First-principles data

Compound	Case	Theory	Remark	Result
wurtzite aluminum nitride	nearest-neighbor Ge(Al)–v(N) pair, charge +1, spin 1/2, about Cs symmetry, nucleus: Al with 3 N at 1.86 to 1.87 Å, 3.14 Å from the atom with the most spin	PBEsol on HSE06 geometries	the isotropic part lacks core polarization	isotropic ²⁷Al hyperfine coupling a 78.6 MHz; axial ²⁷Al hyperfine coupling b (A∥ = a + 2b) 8.48 MHz
amorphous 2:1:1 indium-gallium-zinc oxide	O atom (bonded to 2 In, 1 Ga and 1 Zn at 1.95 to 2.30 Å) (the higher in coupling of 2 such), non-defective cell, melt-quench realization 8	HSE06 on r²SCAN geometries	such values missed their lab check; a learned potential made the glass	quadrupole coupling C_Q of ¹⁷O -1.54 MHz